DFT results

pyrochlore Y2Ti2O7 (Fd-3m), (331) surface / r²SCAN / surface energy σ 1.30 J/m^2